formula, system, method, remark, result
polar o-phase (Pca21) ZrO₂ (001) film with 2 layers of metal ions and vacuum on both sides, "polar direction c, O → 2 F exchanges at a density of 2 per 27 Å² per surface, face signs follow the as-cut polarization", r2SCAN+rVV10, "not checked against measurements; the film left that phase as it relaxed, and what it became depends on the search", relative change in interlayer spacing from the bulk value for cation layers 1 and 2 (layer 1 at the positive face of the polarisation) 11.0 %
unsupported 2-cation-layer Hf₀.₅Zr₀.₅O₂ (111) slab cleaved from the monoclinic P21/c phase, "hafnium planes alternating with zirconium planes, each surface having 4 oxygen atom(s) per 49 Å² cell replaced with 2 fluorine atoms apiece", r2SCAN+rVV10, not checked against measurements; it may have no barrier to the lower form; only metastable, expansion (+) or contraction (−) of the 1–2 cation layer spacing relative to bulk (numbering starts at the face with the higher vacuum level) 0.4 %
"free-standing HfO₂ slab (parent phase: tetragonal P42/nmc, orientation: (100), cation layers: 5)", "indices defined for lattice constants 3.6, 3.6, 5.2 Å, nothing adsorbed", r2SCAN+rVV10, this method missed its lab check, "percentage change from bulk in the separation of cation layers 1 and 2 (labelled from the surface inwards, mean of upper and lower faces) -24.2 %; percentage change from bulk in the separation of cation layers 2 and 3 (labelled from the surface inwards, mean of upper and lower faces) 11.6 %"
a free-standing (112) film of 6 cation layers cut from anatase (I41/amd) TiO2, with 1 NH3 taken up on each face per 29 Å² cell, r2SCAN+rVV10, not checked against measurements, "percentage change from bulk in the separation of cation layers 1 and 2 (labelled from the surface inwards, mean of upper and lower faces) -1.8 %; percentage change from bulk in the separation of cation layers 2 and 3 (labelled from the surface inwards, mean of upper and lower faces) -0.2 %; percentage change from bulk in the separation of cation layers 3 and 4 (labelled from the surface inwards, mean of upper and lower faces) -0.5 %"